- CaSb2Te4 [R-3m, no. 166]: r2SCAN+rVV10 crystal density 5.70 g/cm^3, energy relative to competing phases 42 meV atom⁻¹, energy of cohesion 3.13 eV per atom
- Ca3LaP3 [R3c, no. 161]: DFT-r2SCAN shear elastic modulus 33 GPa, elastic modulus 81 GPa
- NbWO5(11-2) [C2/c, no. 15], another cut: DFT-r2SCAN surface energy γ 0.64 J m⁻²
- NaCl-type ThN: DFT-PBEsol crystal density 12.15 g/cm^3, energy relative to competing phases -124 meV atom⁻¹, DOS(E_F) 0.51 per eV per atom; vs expt.: density 11.909 g/cm³ (NaCl-type, 298 K, X-ray density)
- Sr3Ag2In3(021) [Cmcm, no. 63]: DFT-r2SCAN work function φ 2.33 eV
- Ni3IrGe2 [Pmc21, no. 26]: DFT-r2SCAN E_form -0.24 eV per atom
- MgIn3(100) [Pm-3m, no. 221]: r2SCAN+rVV10 surface energy γ 0.65 J m⁻²
- Ti5CuSb2 [I4/mcm, no. 140]: DFT-r2SCAN net magnetization 0.00 μB/atom
- rock-salt TiN [Fm-3m], dilute Ta solute: DFT-r2SCAN E_sol(Ta_Ti) -1.21 eV, solution energy of Ta on the Ti site at saturation 0.48 eV, misfit volume of substitutional tantalum on the titanium sublattice 2.7 Å^3, Ta_Ti–vacancy binding energy 0.22 eV
- SrMg5P4 [P-3m1, no. 164]: DFT-HSE06 calculated E_gap 1.90 eV
- La3Pd2Cu3 [P-62m, no. 189]: r2SCAN+rVV10 compression modulus 75 GPa
- CaFeO2 [P-421m]: DFT-HSE06 calculated E_gap 2.81 eV